Computed values

compound	symmetry	system	method	C–Re bond length at the defect [Å]
molybdenite (molybdenum disulfide)	No. 194	carbon–rhenium defect pair (C_S–Re_Mo), 2H structure with measured lattice constants, Cs-symmetric defect in charge state -1	RPBE	1.990